formula  space group  case  method  remark  result
zinc-blende GaP  -  gallium vacancy (V(Ga)), net spin 3 μB at charge 0 and 2 μB at charge -1  r2SCAN + one-dimensional multiphonon theory with HSE06 coupling  the spin is unsure; the carrier changes its orbital on the way; from an extrapolated curve; other routes probably dominate; near or past the s-wave limit, so it only shows fast capture; such values missed their lab check badly, and real capture can be far faster  σp(T = 300 K) for direct multiphonon capture of a hole at a defect of charge -1 1.3e-13 cm²
isolated slab with 5 metal-atom layers built from bulk ferroelectric Pca21 Hf0.5Zr0.5O2 in the (111) orientation  -  polar axis c, Hf and Zr in alternate planes, with 4 HF taken up on each face per 45 Å² cell  r2SCAN+rVV10  not checked against measurements  mean bond distance to the cations for 2-coordinate OH on the positively polarised face 2.18 Å; mean net charge from Bader analysis of OH with 2 cation neighbours on the polarisation's positive face -0.67 e; mean bond distance to the cations for 3-coordinate OH on the positively polarised face 2.28 Å; mean net charge from Bader analysis of OH with 3 cation neighbours on the polarisation's positive face -0.67 e
diamond cubic Si  Fd-3m, no. 227  iron–gold defect pair (Fe(i)–Au(Si)), charge 0, spin 3/2, about Cs symmetry, nucleus: Si with 3 Si at 2.34 to 2.39 Å, 1 Au at 2.47 Å and 1 Fe at 2.57 Å, 2.57 Å from the atom with the most spin, mean of 2 alike  DD-PBE0 on HSE06 geometries  the isotropic part lacks core polarization  ²⁹Si a_iso 7.74 MHz; anisotropic part b of the silicon-29 hyperfine interaction (where A∥ = a + 2b) 2.72 MHz
gas-phase ligand-exchange reaction PtF6 + BCl3 → PtClF5 + BCl2F  -  -  transition-state theory with Eckart tunneling on ωB97M-V//ωB97X-D3(BJ)  not checked against measurements; in ωB97M-V at 300 °C it's limited by collisions, so only an upper bound; overstated, as the saddle lies below the reactants; strong spin-orbit coupling is left out  common logarithm of the limiting high-pressure reaction probability per collision at 100 °C 0.0; common logarithm of the limiting high-pressure reaction probability per collision at 200 °C 0.0; common logarithm of the limiting high-pressure reaction probability per collision at 300 °C 0.0; common logarithm of the limiting high-pressure reaction probability per collision at 400 °C 0.0